- SrHOF [P63mc]: HSE06 calculated band gap 6.46 eV
- TaTiPtAl3 [P63mc]: PBEsol+DMFT calculated band gap 0.00 eV
- AlIn2GaP3Sb [Pm], -0.8% biaxial strain in the (001) plane: HSE06 calculated band gap 1.10 eV
- ScBi3Se2Te4 [Imm2]: r²SCAN calculated band gap 0.00 eV
- TiTa2Ge2 [P4/mbm]: TM calculated band gap 0.00 eV
- C6H8Cl6Cu2N4 [P-1], -2.4% biaxial strain in the (001) plane, other dimensions held: M11 (remark: not the ground state) calculated band gap 8.06 eV
- Ag2MgSiSeTe3 [Cm]: revPBE0 calculated band gap 2.10 eV
- InSbSTe2 [Cm], on the lattice of BiSbSTe2: PBEsol calculated band gap 0.00 eV